Simulation summary

We ran r2SCAN+rVV10 on chalcopyrite-type ZnSnSb2(2 1 1) and found that its E_surf is 0.67 J/m^2.

When Mg3W7N12 (P-31m) is calculated with r²SCAN, the enthalpy of formation is -0.84 eV atom⁻¹.